DFT results

crystal & symmetry & case & functional & remark & average volume per atom [Å³/atom] \\
\hline
Zr$_{4}$FeCu$_{3}$ & P4/mmm & - & PBEsol & - & 16.5 \\
Ga$_{2}$B$_{3}$N$_{5}$ & Cm & -0.75% biaxial strain in the (010) plane & HSE06 & - & 7.7 \\
NbMoSe$_{4}$ & Cmm2 & - & r2SCAN+rVV10 & - & 21.6 \\
Si$_{3}$Ge$_{5}$O$_{16}$ & P1 & - & TPSS & - & 13.2 \\
C$_{13}$H$_{10}$N$_{4}$Te$_{5}$ & C2 & +1.5% biaxial strain in the (010) plane & PET-OMAD-S+D3(BJ) (machine-learned potential) & doubtful: it relaxed to a cell whose proportions differ from the given one's by over 8% & 13.9 \\
TaMo$_{6}$ & Fmmm & - & r2SCAN & - & 15.9 \\
PbSn2Se3 & Immm & - & SevenNet-0 (machine-learned potential) & - & 28.6 \\
CoCuSn & I4mm & at 8 GPa & r2SCAN & - & 13.6 \\
BaPb & P$\bar{1}$ & - & HSE06 & - & 38.3 \\
LaPd4Al3 & R-3m & - & PBEsol & - & 17.3 \\
C$_{3}$H$_{3}$IN$_{2}$O$_{3}$ & P2$_{1}$/m & - & r2SCAN+D3(BJ) & - & 12.9 \\
NbSn$_{2}$S$_{6}$ & R$\bar{3}$ & - & rVV10 & - & 23.1 \\